Task: estimate the PBEsol result for Pb2CGe [R3m].
Answer: volume per atom 24.7 Å³/atom